First-principles data

crystal; space group; method; result
KCoB₄O₆F₃; #14; r2SCAN+U; magnetisation 0.23 T
BaLa₅In₃ intermetallic; #189; r²SCAN; "magnetisation 0.073 T; spin polarisation at Fermi level 47 %"
cesium chromium tin oxide CsCr₂SnO₈; #12; r2SCAN+U; "magnetisation 0.056 T; spin polarisation at Fermi level 100 %"
rubidium plutonium sulfide RbPuS₄; #125; r²SCAN; magnetisation 0.39 T
manganese rhodium silicide MnRhSi; #46; r²SCAN; "magnetisation 1.11 T; spin polarisation at Fermi level -33 %"
lithium silver copper fluoride Li₄AgCu₃F₁₂; #204; r²SCAN; "magnetisation 0.12 T; spin polarisation at Fermi level 100 %"
YbNb(BO₃)₂; #148; r²SCAN; "magnetisation 0.11 T; spin polarisation at Fermi level 100 %"
thallium molybdenum fluoride Tl₃MoF₇; #8; r2SCAN+U; magnetisation 0.11 T
rubidium zinc plutonium fluoride Rb₂Zn₃PuF₁₂; #12; r2SCAN+U; magnetisation 0.17 T
FeGaSbO6; C2/c; r2SCAN+U; magnetisation 0.12 T
calcium nickel rhodium boride CaNiRh₂B; #123; r²SCAN; "magnetisation 0.12 T; spin polarisation at Fermi level -74 %"
ZrTi₅Rh₆ intermetallic; #65; r²SCAN; "magnetisation 0.13 T; spin polarisation at Fermi level -23 %"